First-principles data

[PBEsol] Sr5Bi3 (space group No. 193), (11-22)-oriented surface: work function φ = 2.86 eV